Simulation summary

r²SCAN+rVV10 with HSE06 band edges + a hydrogenic model with r²SCAN's band mass run on Bi3SbTe6 in R-3m, interstitial B, an ordered alloy (remark: a lower state may be missing; spin-orbit coupling matters here, and is left out; this method missed its lab check) finished: transition level above valence band (+1/0) = 0.70 eV, transition level below conduction band (+1/0) = 0.00 eV
r²SCAN with HSE06 band edges run on polar orthorhombic hafnia in Pca21, Fe_i center (remark: a lower state may be missing; less sure for a partly filled d or f shell; a charge may not be stable; the host's gap may be too narrow) finished: transition level above valence band (+1/0) = 4.28 eV, transition level below conduction band (+1/0) = 1.80 eV, transition level above valence band (0/-1) = 4.43 eV, transition level below conduction band (0/-1) = 1.65 eV
HISS run on w-aluminum nitride, Os_Al center, overall spin moment 1 μB when the defect charge is +2, 0 μB when it is +1 (remark: this method missed its lab check) finished: transition level above valence band (+2/+1) = 1.68 eV, transition level below conduction band (+2/+1) = 4.94 eV
HSE06 run on cubic CdMg3Te4 in P-43m, vanadium substitutional on Cd, chemically ordered alloy (remark: spin-orbit coupling matters here, and is left out; less sure for a partly filled d or f shell; the host's gap may be too narrow; this method missed its lab check) finished: transition level above valence band (+1/0) = 0.92 eV, transition level below conduction band (+1/0) = 1.84 eV
r2SCAN run on orthorhombic disilicon dinitride oxide in Cmc21, Sb_Si center, overall spin moment 0 μB when the defect charge is -1, 1 μB when it is -2 (remark: one charge is never the lowest (negative U); the same atoms are lower as another defect; this method missed its lab check) finished: transition level above valence band (-1/-2) = 5.10 eV, transition level below conduction band (-1/-2) = 0.53 eV
DD-r²SCAN run on diamond cubic silicon in Fd-3m, Ge_Si-Fe_i complex, overall spin moment 3 μB when the defect charge is +1, 2 μB when it is 0 (remark: the pair isn't bound at some charges) finished: transition level above valence band (+1/0) = 0.54 eV, transition level below conduction band (+1/0) = 0.61 eV
DD-RSH-CAM run on tetragonal Al2SbAs in P-4m2, Ta_Al center, chemically ordered alloy (remark: spin-orbit coupling matters here, and is left out; less sure for a partly filled d or f shell) finished: transition level above valence band (+1/0) = 0.57 eV, transition level below conduction band (+1/0) = 0.86 eV
HSE06 run on m-zirconium dioxide, Ta_Zr-H_i complex, minimum-energy configuration at every charge state (remark: not checked against measurements) finished: transition level above valence band (0/-1) = 4.95 eV, pressure coefficient of the transition level's height above the valence band (0/-1) = 15 meV/GPa, pressure coefficient of the transition level's depth below the conduction band (0/-1) = -19 meV/GPa
DD-r²SCAN run on c-boron nitride, C_B-Mg_B complex, minimum-energy configuration at every charge state (remark: not checked against measurements) finished: transition level above valence band (+1/0) = 0.42 eV, pressure coefficient of the transition level's height above the valence band (+1/0) = 0 meV/GPa, pressure coefficient of the transition level's depth below the conduction band (+1/0) = 4 meV/GPa
DD-RSH-CAM run on B-tantala, Co_Ta center (remark: less sure for a partly filled d or f shell; this method missed its lab check) finished: transition level above valence band (+2/-1) = 1.91 eV, transition level below conduction band (+2/-1) = 3.74 eV, transition level above valence band (-1/-2) = 2.14 eV, transition level below conduction band (-1/-2) = 3.50 eV, transition level above valence band (-2/-3) = 3.08 eV, transition level below conduction band (-2/-3) = 2.57 eV
r2SCAN run on tetragonal zirconium orthosilicate in I41/amd, La_Zr-V_O complex, minimum-energy configuration at every charge state (remark: one charge would lose its carrier to a band; not checked against measurements) finished: transition level above valence band (-1/-2) = 5.35 eV, pressure coefficient of the transition level's height above the valence band (-1/-2) = 17 meV/GPa, pressure coefficient of the transition level's depth below the conduction band (-1/-2) = 11 meV/GPa
HSE06 run on corundum (aluminum oxide), Ca_Al-Zn_Al complex, minimum-energy configuration at every charge state (remark: not checked against measurements) finished: transition level above valence band (0/-1) = 1.30 eV, pressure coefficient of the transition level's height above the valence band (0/-1) = -7 meV/GPa, pressure coefficient of the transition level's depth below the conduction band (0/-1) = 58 meV/GPa